Simulation summary

DFT (r2SCAN) run on Al5Au3Y2 (#72) finished: room-temperature resistivity = 27.1 μΩ-cm